Simulation summary

harmonic transition-state theory on RPBE//rev-vdW-DF2 gives Al(CH₃)₃(a) + MoOF₄(a) → Al(CH₃)₃F(a) + MoOF₃(a) on a Mo(110) surface (remark: the barrier may be too low, as DFT didn't follow the whole path) a log10 of the forward rate constant in s⁻¹ (200 °C, per site at unit coverages) of 8.8, a log10 of the forward rate constant in s⁻¹ (300 °C, per site at unit coverages) of 9.6, a log10 of the forward rate constant in s⁻¹ (400 °C, per site at unit coverages) of 10.2 and a log10 of the backward rate constant in s⁻¹ (300 °C, per site at unit coverages) of 1.6.